Q: What does HISS give for the (110) surface of Cu5Al4 (I4/mmm) (16.7 Å film)?
A: The density of states within about 0.2 eV of the Fermi level is 0.266 states/eV per atom.

Task: estimate the BEEF-vdW result for the (100) tetragonal V3Ga2 surface (P4/mbm, tetragonal) (6.5-Å-thick slab).
Answer: density of states within about 0.2 eV of the Fermi level 1.089 states/eV per atom